Calculated properties

Formula; Space group; System; Method; Strain energy E_s [meV atom⁻¹]; Uniaxial stress (+ tensile, − compressive) [GPa]
Hg2Be3Se3Te2; Cm; under uniaxial strain of +2% in the [010] direction, other dimensions fixed; SevenNet-0 (machine-learned potential); 2.232; 1.450